Computed values

According to MACE-MPA-0 (machine-learned potential), a neutral indium vacancy in GaInCu$_2$O$_4$ [P$\bar{3}$m1] (relative to the pure elements, supercell of 32 atoms) has a formation energy E$_f$ of 4.7 eV. According to MACE-MPA-0 (machine-learned potential), the (010) surface of CuTe2Br [P21/c] (9.6 Å film) has a surface energy σ of 0.2 J m⁻². According to r2SCAN, the ordered Ge$_{0.25}$Si$_{0.75}$(001) surface [C2/m] (6.7 Å thick hydrogen-passivated film) has an ionization potential of 5.3 eV. At the r2SCAN level, a neutral hydrogen vacancy in PtLi$_2$H$_4$ [I4/mmm] (28 atoms per supercell) shows an average displacement of first-nearest-neighbor atoms away from the defect site of -0.010 Å and a largest displacement of a host atom of 0.132 Å. At the HSE06@PBE level, Zn$_2$Cd$_4$Te$_3$S$_3$ [C2] shows a computed bandgap energy of 1.4 eV. According to PBEsol, nitrogen on a lattice site in a sheet of C (carbon) (x_N = 12.5%) (remark: doubtful) has a computed widest gap in the density of states around E$_F$ of 0.606 eV. At the r2SCAN level, FeCo$_3$ [Pm$\bar{3}$m] shows a density of states within about 0.4 eV of the Fermi energy of 0.705 states/eV per atom, a spin polarization near E$_F$ of -65.75 % and a largest local magnetic moment (spin contribution) of 2.880 μB. At the r2SCAN level, the (010) surface of TiIrSi2 [P21/m] (6.0 Å film) (remark: doubtful: it includes the strain energy of another functional's geometry) shows a surface energy σ of 1.5 J m⁻². At the SevenNet-l3i5 (machine-learned potential) level, neutral chromium on the cobalt site in L21 CrCo$_2$Si (relative to the pure elements, supercell of 32 atoms) shows a formation energy E$_f$ of 0.0 eV. At the HSE06@PBE level, an ultrathin sheet of alpha-mercurous molybdate [C2/c] (2L) shows an ionization potential of 7.3 eV. At the SevenNet-l3i5 (machine-learned potential) level, TiMoN2 [P-6m2] shows a wavenumber of the lowest-lying optical phonon at the Brillouin zone centre (negative if imaginary) of 127.8 cm^-1. At the PBE level, the (001) surface of Mo2C [Pbcn] (10.4 Å film) shows a WF of 3.7 eV. Experimentally, Mo2C (phase not stated) has a work function of 4.74 eV. According to PBE, the α-quartz germanium dioxide(0001) surface [P3$_2$21] (5.8 Å thick film) has a computed bandgap energy of 2.0 eV. Experiment gives bulk GeO2 (hexagonal, quartz type, P3121) a band gap of 6.6 eV. According to PBE, the (110) surface of RuNiAl2 [P4/mmm] (10.5 Å film) has a density of states within about 0.2 eV of the Fermi energy of 0.557 states/eV per atom. According to r2SCAN, a neutral Ba vacancy in BaPtSi3 [I4mm] (25-atom cell) has a density of states within about 0.4 eV of the Fermi energy of 0.337 states/eV per atom. At the rev-vdW-DF2 level, a phosphorus atom occupying a sulfur lattice site (site 3 of 4) in Mo$_3$TaS$_8$ [P$\bar{6}$m2] (site fraction 1/24) shows a density of states within about 0.4 eV of the Fermi energy of 0.293 states/eV per atom. At the PBE level, neutral arsenic on the aluminum site (site 3 of 6) in Al$_6$GaAs$_7$ [Cm] (42 atoms per supercell) shows an average displacement of first-nearest-neighbor atoms away from the defect site of 0.137 Å and a largest displacement of a host atom of 0.141 Å. At the rev-vdW-DF2 level, an ultrathin sheet of 2H-tungsten ditelluride (1-layer) shows a conduction band minimum below the vacuum level of 3.8 eV. At the PET-OMat-S (machine-learned potential) level, the ordered W$_{0.5}$Mo$_{0.5}$(110) surface [Cmme] (9.0 Å thick film) shows a surface energy σ of 3.2 J m⁻². At the r2SCAN+D3(BJ) level, an ultrathin sheet of PtHfS$_4$ [P2/m] (1-layer) (remark: doubtful: the cell's symmetry or starting geometry may have kept it from a lower structure) shows a cleavage energy E$_{cl}$ of 0.4 J m⁻². At the r2SCAN+D3(BJ) level, a sheet of Hf3ZrSe8 [C2/m] (2 layers) shows an ionization potential of 5.9 eV. At the WC level, the L12 PdFe$_3$(111) surface (6.5 Å thick film) (remark: doubtful: it includes the strain energy of another functional's geometry) shows a surface energy σ of 2.1 J m⁻². According to vdW-DF-cx, the (001) surface of Ni3Al4 [C2/m] (9.0 Å film) has a WF of 4.3 eV. According to r2SCAN+D3(BJ), the (100) surface of In2AlSb2As [Imm2] (4.4 Å film) has a computed smallest direct gap of 1.556 eV.